Calculated properties

[DFT-r2SCAN] a-InGaZnO₄ cooled at a rate of 270 × 10¹² K/s, Zn atom (bonded to 4 O; 3.78 Å from the defect) at an O vacancy holding one H (charge -1; as H on metal; the missing O was bonded to 2 In and 1 Ga; nearest metals Ga at 1.6 Å, In at 2.1 Å, In at 2.7 Å, Ga at 3.5 Å and Ga at 3.6 Å) (remark: not checked against measurements; a learned potential made the glass; it may ionize in a larger cell; metals trap two of the electrons, and in HSE06 such forms are almost never as stable as charge +1; without the cell's charged background, about 0.2 eV higher per unit of positive charge; with the core hole its sign may differ): initial-state chemical shift of the Zn 1s binding energy from its mean in the defect-free film = 0.24 eV, initial-state Zn 1s core-level binding energy shift relative to the same atom in the defect-free structure = -0.02 eV